Computed values

formula, space group, case, method, remark, result
Zr2ZnAl, Pmmm, -, r²SCAN, -, electronic density of states near the Fermi level (within about 0.2 eV) 0.676 states/eV per atom; mean magnitude of the group velocity on the Fermi surface 3.430 10⁵ m/s; Hill shear modulus 42.86 GPa; E_VRH 113.5 GPa; Poisson's ratio (Voigt–Reuss–Hill average) 0.324; v_L (polycrystal) 5.201 km s⁻¹
fcc Rh, -, under uniaxial strain of -1.2% in the [111] direction, r²SCAN, -, "electronic density of states near the Fermi level (within about 0.2 eV) 1.251 states/eV per atom; mean magnitude of the group velocity on the Fermi surface 6.345 10⁵ m/s; energy difference ΔE with respect to the unstrained lattice 3.167 meV per atom; σ (uniaxial, tension positive) -6.191 GPa"
Ni8W, #139, -, optB88-vdW, -, electronic density of states near the Fermi level (within about 0.2 eV) 1.187 states/eV per atom
Fe3Pt2Ni, C2/m, at 3 GPa, PBEsol, -, electronic density of states near the Fermi level (within about 0.2 eV) 0.695 states/eV per atom; near-E_F spin polarization -45.20 %; largest on-site spin moment 2.798 Bohr magnetons
Ga5NAs2Sb2, #160, -, LDA, -, electronic density of states near the Fermi level (within about 0.2 eV) 0.138 states/eV per atom
Ga2In, #139, same cell size and shape as InSn2, HSE06, doubtful: it relaxed to a cell whose proportions differ from the given one's by over 8%, electronic density of states near the Fermi level (within about 0.2 eV) 0.445 states/eV per atom; mean magnitude of the group velocity on the Fermi surface 8.650 10⁵ m/s; C11 14.77 GPa; C12 3.45 GPa; C13 3.78 GPa; C33 9.43 GPa
A15 SnTa3, -, -, MVS, -, electronic density of states near the Fermi level (within about 0.2 eV) 0.899 states/eV per atom
Al3Ru3WTi, #25, -, PBEsol, -, electronic density of states near the Fermi level (within about 0.2 eV) 0.759 states/eV per atom
InAuNi4, #12, 2.5 GPa, SCAN, -, electronic density of states near the Fermi level (within about 0.2 eV) 1.194 states/eV per atom
hexagonal TaSi2, -, -, PBEsol, -, electronic density of states near the Fermi level (within about 0.2 eV) 0.369 states/eV per atom
ordered ScSe0.2S0.8, #71, under uniaxial strain of -1.5% in the [100] direction, r²SCAN, -, "electronic density of states near the Fermi level (within about 0.2 eV) 0.544 states/eV per atom; energy difference ΔE with respect to the unstrained lattice 1.464 meV per atom; σ (uniaxial, tension positive) -1.694 GPa"
Co2Pt7, P-31m, -, SCAN+rVV10, -, electronic density of states near the Fermi level (within about 0.2 eV) 0.710 states/eV per atom; near-E_F spin polarization -10.66 %; largest on-site spin moment 2.219 Bohr magnetons
DyNaSSe, #160, -, TASK, -, electronic density of states near the Fermi level (within about 0.2 eV) 1.138 states/eV per atom; mean magnitude of the group velocity on the Fermi surface 0.569 10⁵ m/s; near-E_F spin polarization -100 %; largest on-site spin moment 4.750 Bohr magnetons
SnCoMnHf, #216, same cell size and shape as TiMnCoSn, r²SCAN+rVV10, "doubtful: the run may have ended in a false, metastable or unconverged electronic or spin state", electronic density of states near the Fermi level (within about 0.2 eV) 1.442 states/eV per atom; mean magnitude of the group velocity on the Fermi surface 1.797 10⁵ m/s; near-E_F spin polarization -65.27 %; largest on-site spin moment 2.698 Bohr magnetons
LiHf2Cl6, P-31m, at 2 GPa, PBEsol, -, electronic density of states near the Fermi level (within about 0.2 eV) 0.735 states/eV per atom
Sb2Ga2SSe5, #164, -, LDA, -, electronic density of states near the Fermi level (within about 0.2 eV) 0.181 states/eV per atom
TiRu4NiAl2, R-3m, -, r²SCAN, -, electronic density of states near the Fermi level (within about 0.2 eV) 0.599 states/eV per atom
Ti5Ta, #191, -, r²SCAN+rVV10, -, electronic density of states near the Fermi level (within about 0.2 eV) 1.037 states/eV per atom
AuAg3La4, #123, 4 GPa, HSE06, -, electronic density of states near the Fermi level (within about 0.2 eV) 0.598 states/eV per atom
In2PdF5, #123, "+2% equibiaxial strain in (001), other strain components zero", LDA, -, electronic density of states near the Fermi level (within about 0.2 eV) 0.067 states/eV per atom
TaK2Br6, #225, same cell size and shape as K2TaCl6, LDA, -, electronic density of states near the Fermi level (within about 0.2 eV) 0.487 states/eV per atom
Al4Pt2WTi, #25, -, r²SCAN, -, electronic density of states near the Fermi level (within about 0.2 eV) 0.463 states/eV per atom
Nb2PtPd3, Pmm2, -1.5% biaxial strain in the (100) plane, r²SCAN, -, electronic density of states near the Fermi level (within about 0.2 eV) 0.605 states/eV per atom; energy difference ΔE with respect to the unstrained lattice 8.537 meV per atom; mean in-plane stress σ_∥ (positive = tensile) -5.581 GPa
Al3Zn3Zr2, #47, -0.75% (100) biaxial strain, GAM, -, electronic density of states near the Fermi level (within about 0.2 eV) 0.311 states/eV per atom; energy difference ΔE with respect to the unstrained lattice 1.548 meV per atom; mean in-plane stress σ_∥ (positive = tensile) -1.730 GPa